First-principles data

compound	symmetry	theory	enthalpy of formation [eV atom⁻¹]
NaGaSi₂O₆	#96	r²SCAN	-2.66
TaWPt	#129	revTPSS	-0.28